crystal  space group  functional  result
Na2Cu4S3  C2/m  DFT-r2SCAN  VB1–VB2 splitting 0.21 eV
K2Ni(SO4)2·6H2O  P21/c  r2SCAN+U  magnetic moment 0.06 μB/atom